mBEEF gives the point defect Na_Ag in Ba2AgO3 (space group Immm, No. 71) (substituted fraction x = 1/5) an electronic density of states near the Fermi level (within about 0.4 eV) of 0.106 states/eV per atom.